First-principles data

transition-state theory on ωB97M-V//r2SCAN+rVV10 run on amorphous SiO₂ with 4.1 OH/nm², GeH4 adsorbed, 1.45 nm² cell (remark: not checked against measurements; one patch of a glass that a learned potential made; the reference surface relaxed to a lower form; the slab has a lower form) finished: Arrhenius desorption activation energy of the intact molecule at 250 °C = 0.25 eV, log10 of the molecular desorption rate constant in s⁻¹ at 150 °C = 11.2, log10 of the molecular desorption rate constant in s⁻¹ at 250 °C = 11.8, log10 of the molecular desorption rate constant in s⁻¹ at 350 °C = 12.2, log10 of the molecular desorption rate constant in s⁻¹ at 450 °C = 12.4
transition-state theory on optB88-vdW//r2SCAN+rVV10 run on non-crystalline Si₃N₄ with 4.3 surface NH₂ and 4.3 surface NH per square nanometer, tricarbonyl(trimethylenemethane)ruthenium adsorbed on a full inhibitor layer of butyltrihydroxysilane (bound by Si(nBu)(OH)3 + NH2* → SiC4H11O3* + NH3; 3.4 per nm²), less one molecule per cell,, 1.16 nm² cell (remark: not checked against measurements; one patch of a glass that a learned potential made; the reference layer relaxed to a lower form; the slab has a lower form; with estimated vibrations) finished: Arrhenius desorption activation energy of the intact molecule at 250 °C = 0.84 eV, log10 of the molecular desorption rate constant in s⁻¹ at 150 °C = 7.6, log10 of the molecular desorption rate constant in s⁻¹ at 250 °C = 9.5, log10 of the molecular desorption rate constant in s⁻¹ at 350 °C = 10.8
transition-state theory on optB88-vdW//r2SCAN+rVV10 run on clean W(110), MoO2Cl2 adsorbed on a full inhibitor layer of butanal (bound by butanal → C4H7O* + ½ H2; 4.0 per nm²), 1.48 nm² cell (remark: not checked against measurements; with estimated vibrations) finished: Arrhenius desorption activation energy of the intact molecule at 400 °C = 1.23 eV, log10 of the molecular desorption rate constant in s⁻¹ at 250 °C = 6.1, log10 of the molecular desorption rate constant in s⁻¹ at 400 °C = 8.8, log10 of the molecular desorption rate constant in s⁻¹ at 550 °C = 10.5
transition-state theory on optB88-vdW//r2SCAN+rVV10 run on amorphous Al₂O₃ with 7.2 OH/nm², H2O adsorbed on a full inhibitor layer of butylphosphonic acid (bound by BuPO3H2 + OH* → PC4H10O3* + H2O; 5.4 per nm²), 1.11 nm² cell (remark: r2SCAN+rVV10 missed its lab check on layers' densities and losses; one patch of a glass that a learned potential made; the reference surface relaxed to a lower form; the slab has a lower form) finished: Arrhenius desorption activation energy of the intact molecule at 250 °C = 0.34 eV, log10 of the molecular desorption rate constant in s⁻¹ at 150 °C = 11.8, log10 of the molecular desorption rate constant in s⁻¹ at 250 °C = 12.6, log10 of the molecular desorption rate constant in s⁻¹ at 350 °C = 13.1
transition-state theory on optB88-vdW//r2SCAN+rVV10 run on clean Ru(0001), RuO4 adsorbed on a full inhibitor layer of aniline (bound by aniline → C6H6N* + ½ H2; 1.9 per nm²), less one molecule per cell,, 1.57 nm² cell (remark: not checked against measurements; with estimated vibrations) finished: Arrhenius desorption activation energy of the intact molecule at 250 °C = 4.20 eV, log10 of the molecular desorption rate constant in s⁻¹ at 150 °C = -32.4, log10 of the molecular desorption rate constant in s⁻¹ at 250 °C = -22.8, log10 of the molecular desorption rate constant in s⁻¹ at 350 °C = -16.3
transition-state theory on rev-vdW-DF2//r2SCAN+rVV10 run on clean Mo(110), N,N-dimethylaniline adsorbed, 1.12 nm² cell (remark: this method missed its lab check on desorption) finished: Arrhenius desorption activation energy of the intact molecule at 250 °C = 3.25 eV, log10 of the molecular desorption rate constant in s⁻¹ at 150 °C = -18.6, log10 of the molecular desorption rate constant in s⁻¹ at 250 °C = -11.1, log10 of the molecular desorption rate constant in s⁻¹ at 350 °C = -6.1, log10 of the molecular desorption rate constant in s⁻¹ at 450 °C = -2.5
transition-state theory on HSE06-D3(BJ)//r2SCAN+rVV10 run on amorphous HfO2 with 6.7 OH per nm², (cyclopentadienyl)tris(dimethylamido)hafnium adsorbed on a full inhibitor layer of butanethiol (bound by BuSH + OH* → C4H9S* + H2O; 3.3 per nm²), 1.19 nm² cell (remark: not checked against measurements; one patch of a glass that a learned potential made; with estimated vibrations) finished: Arrhenius desorption activation energy of the intact molecule at 250 °C = 0.77 eV, log10 of the molecular desorption rate constant in s⁻¹ at 150 °C = 9.9, log10 of the molecular desorption rate constant in s⁻¹ at 250 °C = 11.7, log10 of the molecular desorption rate constant in s⁻¹ at 350 °C = 12.9
transition-state theory on optB88-vdW//r2SCAN+rVV10 run on TiN (100), bare, bis(cyclopentadienyl)dihydridomolybdenum adsorbed on a full inhibitor layer of acetic acid (bound by AcOH → C2H3O2* + ½ H2; 5.6 per nm²), less one molecule per cell,, 1.78 nm² cell (remark: not checked against measurements; with estimated vibrations) finished: Arrhenius desorption activation energy of the intact molecule at 250 °C = 1.20 eV, log10 of the molecular desorption rate constant in s⁻¹ at 150 °C = 2.7, log10 of the molecular desorption rate constant in s⁻¹ at 250 °C = 5.5, log10 of the molecular desorption rate constant in s⁻¹ at 350 °C = 7.3